## C$_{9}$H$_{6}$O$_{8}$Pb$_{2}$ in P-1
r2SCAN with spin–orbit coupling results
r2SCAN gap with the coupling: 3.25 eV

## HfAs2O7 in P21/c
r2SCAN with spin–orbit coupling results
r2SCAN gap with the coupling: 4.99 eV

## HgNa$_{2}$O$_{2}$ in I4/mmm
r2SCAN with spin–orbit coupling results
r2SCAN gap with the coupling: 2.00 eV

## BaAu2GeTe2Se2 in C2, no. 5
r2SCAN with spin–orbit coupling results
r2SCAN gap with the coupling: 0.51 eV